First-principles data

Crystal & Space group & System & Method & Depth of a free layer's highest filled level below the vacuum's [eV] & Step in the vacuum level across a free layer [eV] & Theoretical excess of a free layer's band gap over the crystal's [eV] & Net moment of a free layer [μB per nm²] & Exfoliation energy [meV/Å²] \\
\hline
CsYSn₄S₁₀ & P1̄ & - & r2SCAN+rVV10 & 7.28 & 0.00 & 0.07 & 0 & 16.0 \\
SnAsS & #164 & orbitals: As S Sn & r2SCAN+rVV10 & 5.48 & 0.00 & 0.00 & 0 & 18.2 \\